DFT results

| crystal | space group | method | optical reflectance for 589 nm light [%] | n at 589 nm | extinction coefficient at 589 nm | n at 193 nm | extinction coefficient at 193 nm |
|---|---|---|---|---|---|---|---|
| CaMgCu2As2 | P-3m1 | DFT (PBEsol) | 50.74 | 4.585 | 2.458 | 1.455 | 2.194 |